DFT results

At the r2SCAN+rVV10 level, Al0.75Sc0.25N in the flat-layer P6_3/mmc-type hexagonal structure (planarity imposed), cation sites 6.25% occupied by Si and 2.08% vacant for charge neutrality (εxx = εyy = +3% referred to the wurtzite phase's (0001) plane, one SQS realization, Al32Sc12Si3N48) shows an ECN of Al of 4.1, a mean interatomic distance from Al to its bonded neighbors of 1.920 angstrom, an ECN of Sc of 4.7, a mean interatomic distance from Sc to its bonded neighbors of 2.077 angstrom, an ECN of Si of 3.5 and a mean interatomic distance from Si to its bonded neighbors of 1.760 angstrom.